DFT results

formula  symmetry  theory  result
Sc8C3N(0001) surface  R-3m, #166  r2SCAN meta-GGA  E_vac − EF 4.3 eV
B1 ScSb  -  HSE06 hybrid DFT  theoretical Eg 0.0 eV